Calculated properties

DD-PBE0 on HSE06 geometries gives Os on Hf's site in monoclinic HfO2 (P21/c) (charge -1, spin 1/2, about C1 symmetry, nucleus: Os with 6 O at 2.01 to 2.21 Å, part of the defect and with the most spin) (remark: transition-metal guests' couplings missed their lab check; much of the isotropic part may be the PAW potential's error; the PAW potential made test molecules' isotropic parts too large; the orbital term is left out, and may be large; the isotropic part lacks core polarization) an isotropic ¹⁸⁹Os hyperfine coupling a of -280 MHz.
r2SCAN-D4/SMD//B3LYP-D4 gives the wet acid-etch step hydrolysing the Ti-O bond of Ti(OH)3-OSi(OH)3, a cluster model of Ti silicate, with H3O⁺ in water (3 further explicit waters, etchant at 1 mol/L, hydrolysis) (remark: this method missed its lab check; the metal has fewer neighbors than in many solids, so may react far more easily than its film; the metal may hold too few waters; ωB97M-V's barriers on metals are below measured ones; forms with a further bridge, which can be much lower, were left out) a Gibbs energy barrier at 25 °C (largest rise from the reactants or any minimum reached first) of 31.6 kJ/mol and a log10 of the Eyring rate per bond in s⁻¹ (25 °C, 1 mol/L of etchant) of 7.3.